DFT results

formula; space group; case; functional; result
tetragonal NiPb3P4; I-42m; (100) in-plane biaxial strain of +2%; DFT-PBE; "electronic density of states near the Fermi level (within about 0.2 eV) 0.309 states/eV per atom; total energy per atom referenced to zero strain 4.133 meV atom⁻¹; average of the two in-plane principal stresses (tension taken as positive) 1.196 GPa"
rhombohedral RuCo3Si8; R-3m; -1.2% [1-100] uniaxial strain; PET-OMat-S (machine-learned potential); "total energy per atom referenced to zero strain 0.999 meV atom⁻¹; uniaxial stress (+ tensile, − compressive) -1.937 GPa"
trigonal TiTa2AlCo8; P3m1; -; DFT-PBEsol; magnetic moment 0.27 μB/atom
rhombohedral Al2B2N3P; R3m; -; PBE+D3; electronic density of states near the Fermi level (within about 0.2 eV) 0.065 states/eV per atom
rhombohedral Cd2AsI; R3m; constrained to the Cd2AsBr lattice; PBE+D3(BJ); "⟨dNN⟩ 2.656 angstrom; average I-site bond length (4 nearest neighbors) 3.038 angstrom"
In2B4N5As; Cm; -; r2SCAN+rVV10; "ρ_calc 4.003 g/cc; ⟨dNN⟩ 1.615 angstrom; cell parameter a 15.23 angstrom; lattice parameter b 2.600 angstrom; cell length c 9.874 angstrom; conventional unit-cell parameter β 117.5 degrees"
rhombohedral Rb3Co2NiF9; R-3m; -; PBE+U; ΔEf -2.64 eV atom⁻¹
orthorhombic Ga2PN; Ima2; C2-type ordering; MACE-MPA-0 (machine-learned potential); energy relative to the ordered P-4m2 structure 8.889 meV atom⁻¹